DFT results

According to PBEsol, Li2Ga2SiS6 (Cc) (on the lattice of Li2In2SiS6) has an isotropic shear modulus μ (Hill approximation) of 18.56 GPa, a Young's modulus (Voigt–Reuss–Hill average) of 44.34 GPa, an isotropic Poisson ratio (VRH) of 0.195, a longitudinal wave velocity of the polycrystalline aggregate of 4.333 km/s and a speed of sound (shear waves, polycrystal) of 2.668 km/s.

According to r²SCAN, tetragonal BeCdGe2As4 (I-42m, no. 121) has an atomic volume of 22.4 Å³/atom.

According to r²SCAN+rVV10, triclinic C20H16Br2 (P-1, no. 2) ((001) in-plane biaxial strain of +1.6%, no out-of-plane cell relaxation) has a strain energy of 0.336 meV per atom and a mean in-plane normal stress in the tension-positive convention of 0.330 GPa.

According to HSE06, cubic Rb2MgMnF6 (Fm-3m, no. 225) (AFM, alternating (001) planes) has a net magnetic moment μ of 0.00 μB per atom.

According to r²SCAN-L, tetragonal AgBiSiSe4 (I-4, no. 82) has a hole conductivity effective mass (directional harmonic mean) of 0.513 m₀.

At the r²SCAN+rVV10 level, TaW3Ni2 (Cmmm) shows a heat of formation of 0.05 eV per atom.

At the TM level, triclinic CH3N3O2S (P-1, no. 2) shows a theoretical bandgap of 4.40 eV.

At the LDA level, hexagonal MnS2 (P63mc, no. 186) shows a net magnetic moment μ of 0.74 μB per atom.

At the r²SCAN level, orthorhombic Gd2YMn4Sn4 (Immm, no. 71) (remark: not the ground state; doubtful: it includes the strain energy of another functional's geometry) shows a heat of formation of -0.41 eV per atom.

According to SevenNet-0 (machine-learned potential), monoclinic RbH3Cu2S2O10 (C2/m, no. 12) (remark: not the ground state) has a heat of formation of -1.24 eV per atom.

At the PBEsol+DMFT level, monoclinic ZrTa2VS8 (P2/m, no. 10) shows a largest screened d-shell local moment in the paramagnetic phase of 1.904 μ_B, a largest instantaneous d-shell moment m_inst of 2.391 μ_B and a quasiparticle mass renormalization of 2.920.

According to PBEsol+DMFT, hexagonal IrCo5 (P-62m, no. 189) has a largest screened d-shell local moment in the paramagnetic phase of 0.644 μ_B, a largest instantaneous d-shell moment m_inst of 1.597 μ_B and a quasiparticle mass renormalization of 1.863.